DFT results

r2SCAN+rVV10 gives a 2-atom Sn cluster on β-Si3N4(10-10) with 4.5 NH2 and 4.5 NH per nm² (lowest-energy 3D or upright configuration) (remark: may include a change of the surface itself) a smallest Sn-Sn separation within the cluster of 2.87 Å, a shortest distance to a surface N atom of 2.37 Å, a Bader charge transfer from the cluster to the support (positive when the cluster loses electrons) of -0.08 e, a net Hirshfeld spin moment of the cluster of 1.7 μ_B and a metal–support adhesion energy of the whole cluster, with the free cluster held in its adsorbed shape (positive if bound) of 1.08 eV.
r2SCAN+rVV10 predicts that a Sn cluster of 2 atoms on the Si(111) surface, each top Si site bearing a single CH3 (minimum-energy surface-parallel geometry) has a smallest Sn-Sn separation within the cluster of 2.76 Å, a shortest distance to a surface H atom of 3.05 Å, a Bader charge transfer from the cluster to the support (positive when the cluster loses electrons) of 0.04 e, a net Hirshfeld spin moment of the cluster of 1.8 μ_B and a metal–support adhesion energy of the whole cluster, with the free cluster held in its adsorbed shape (positive if bound) of 0.31 eV.
r2SCAN+rVV10 predicts that a 4-atom Sn cluster on bare GaAs(110) (lowest flat-lying form) (remark: the flat form isn't level) has a smallest Sn-Sn separation within the cluster of 2.78 Å, a shortest distance to a surface As atom of 2.77 Å, a Bader charge transfer from the cluster to the support (positive when the cluster loses electrons) of 0.89 e, a net Hirshfeld spin moment of the cluster of 0.0 μ_B and a metal–support adhesion energy of the whole cluster, with the free cluster held in its adsorbed shape (positive if bound) of 5.91 eV.
r2SCAN+rVV10 predicts that a cluster of 6 Sn atoms on a MoSe2 monolayer (lowest-energy 3D or upright configuration) has a smallest Sn-Sn separation within the cluster of 2.87 Å, a shortest distance to a surface Se atom of 3.43 Å, a Bader charge transfer from the cluster to the support (positive when the cluster loses electrons) of 0.14 e, a net Hirshfeld spin moment of the cluster of 0.0 μ_B and a metal–support adhesion energy of the whole cluster, with the free cluster held in its adsorbed shape (positive if bound) of 0.71 eV.
r2SCAN+rVV10 predicts that a 3-atom Sn cluster on α-cristobalite SiO2(101) with 2.4 OSiMe3 and 2.4 OH per nm² (lowest heaped or upright form) (remark: may include a change of the surface itself; an atom lies within the surface) has a smallest Sn-Sn separation within the cluster of 2.76 Å, a shortest distance to a surface H atom of 3.05 Å, a Bader charge transfer from the cluster to the support (positive when the cluster loses electrons) of 0.13 e, a net Hirshfeld spin moment of the cluster of 0.0 μ_B and a metal–support adhesion energy of the whole cluster, with the free cluster held in its adsorbed shape (positive if bound) of 0.42 eV.
DFT (PBEsol) predicts that a 6-atom Sn cluster on Rh(111) (lowest flat-lying form) has a smallest Sn-Sn separation within the cluster of 3.07 Å, a shortest distance to a surface Rh atom of 2.56 Å, a Bader charge transfer from the cluster to the support (positive when the cluster loses electrons) of 2.50 e, a net Hirshfeld spin moment of the cluster of 0.0 μ_B and a metal–support adhesion energy of the whole cluster, with the free cluster held in its adsorbed shape (positive if bound) of 18.54 eV.